crystal  space group  method  result
CrMn  Pm-3m  r2SCAN  interband ε2 (0.5 eV) 18; interband ε2 (0.75 eV) 3.1; interband ε2 (1 eV) 4.9; interband ε2 (1.25 eV) 7.9; interband ε2 (1.5 eV) 13; interband ε2 (2 eV) 9.8
HfNiAl  No. 189  r2SCAN  interband ε2 (0.5 eV) 7.3; interband ε2 (0.75 eV) 31; interband ε2 (1 eV) 31; interband ε2 (1.25 eV) 29; interband ε2 (1.5 eV) 32; interband ε2 (2 eV) 30
Ta5W5Mo2  No. 12  r2SCAN  interband ε2 (0.5 eV) 65; interband ε2 (0.75 eV) 57; interband ε2 (1 eV) 36; interband ε2 (1.25 eV) 31; interband ε2 (1.5 eV) 27; interband ε2 (2 eV) 22
BaIrIn3  No. 107  r2SCAN  interband ε2 (3 eV) 11; interband ε2 (5 eV) 7.1
Sr2MgAg3Bi4  No. 115  r2SCAN+rVV10  interband ε2 (0.5 eV) 6.3; interband ε2 (0.75 eV) 15; interband ε2 (1 eV) 7.7; interband ε2 (1.25 eV) 7.7; interband ε2 (1.5 eV) 7.8; interband ε2 (2 eV) 16
AgAu2Sn4  No. 12  r2SCAN  interband ε2 (0.5 eV) 114; interband ε2 (0.75 eV) 81; interband ε2 (1 eV) 49; interband ε2 (1.25 eV) 42; interband ε2 (1.5 eV) 34; interband ε2 (2 eV) 24
MoCr2C  No. 63  r2SCAN  interband ε2 (0.5 eV) 115; interband ε2 (0.75 eV) 86; interband ε2 (1 eV) 66; interband ε2 (1.25 eV) 44; interband ε2 (1.5 eV) 37; interband ε2 (2 eV) 34
Y6AsTe2Se3  No. 12  r2SCAN+rVV10  interband ε2 (0.5 eV) 67; interband ε2 (0.75 eV) 48; interband ε2 (1 eV) 21; interband ε2 (1.25 eV) 12; interband ε2 (1.5 eV) 7.2; interband ε2 (2 eV) 3.6
PrPt2B2C  No. 139  r2SCAN  interband ε2 (0.5 eV) 11; interband ε2 (0.75 eV) 8.6; interband ε2 (1 eV) 8.3; interband ε2 (1.25 eV) 12; interband ε2 (1.5 eV) 12; interband ε2 (2 eV) 11
Ca2RhCuGa  Imm2  r2SCAN  interband ε2 (3 eV) 8.0; interband ε2 (5 eV) 4.2
ScZrSnC  No. 164  r2SCAN  interband ε2 (0.5 eV) 30; interband ε2 (0.75 eV) 25; interband ε2 (1 eV) 21; interband ε2 (1.25 eV) 18; interband ε2 (1.5 eV) 20; interband ε2 (2 eV) 19
TiTa3Mn4  No. 123  r2SCAN  interband ε2 (0.5 eV) 20; interband ε2 (0.75 eV) 12; interband ε2 (1 eV) 13; interband ε2 (1.25 eV) 14; interband ε2 (1.5 eV) 22; interband ε2 (2 eV) 32
ZnTi5N6  No. 12  r2SCAN  interband ε2 (3 eV) 4.8; interband ε2 (5 eV) 8.9
La6Zn5Bi  Cmmm  r2SCAN  interband ε2 (3 eV) 11; interband ε2 (5 eV) 5.9
CaRh2In2  P4/mbm  r2SCAN  interband ε2 (0.5 eV) 31; interband ε2 (0.75 eV) 26; interband ε2 (1 eV) 23; interband ε2 (1.25 eV) 19; interband ε2 (1.5 eV) 17; interband ε2 (2 eV) 14
Ca2IrGe2  No. 127  r2SCAN  interband ε2 (0.5 eV) 9.5; interband ε2 (0.75 eV) 8.0; interband ε2 (1 eV) 19; interband ε2 (1.25 eV) 19; interband ε2 (1.5 eV) 13; interband ε2 (2 eV) 16
Pd9ZnAl2  No. 123  r2SCAN  interband ε2 (3 eV) 11; interband ε2 (5 eV) 5.8
Ca3IrIn  Fmmm  r2SCAN  interband ε2 (0.5 eV) 49; interband ε2 (0.75 eV) 25; interband ε2 (1 eV) 19; interband ε2 (1.25 eV) 20; interband ε2 (1.5 eV) 22; interband ε2 (2 eV) 13
HfAgZn11  No. 12  r2SCAN  interband ε2 (3 eV) 24; interband ε2 (5 eV) 5.1
CaLa3Cu2  No. 26  r2SCAN  interband ε2 (3 eV) 7.8; interband ε2 (5 eV) 5.2
SrIr2Zn3  No. 191  r2SCAN  interband ε2 (0.5 eV) 30; interband ε2 (0.75 eV) 22; interband ε2 (1 eV) 30; interband ε2 (1.25 eV) 26; interband ε2 (1.5 eV) 24; interband ε2 (2 eV) 15
BaPt2Zn3  Cmcm  r2SCAN  interband ε2 (3 eV) 8.6; interband ε2 (5 eV) 5.8
Sr2Pd3Au  R-3m  r2SCAN  interband ε2 (0.5 eV) 21; interband ε2 (0.75 eV) 25; interband ε2 (1 eV) 31; interband ε2 (1.25 eV) 27; interband ε2 (1.5 eV) 18; interband ε2 (2 eV) 22
HoCo2Si2  No. 139  r2SCAN  interband ε2 (0.5 eV) 47; interband ε2 (0.75 eV) 47; interband ε2 (1 eV) 28; interband ε2 (1.25 eV) 22; interband ε2 (1.5 eV) 18; interband ε2 (2 eV) 14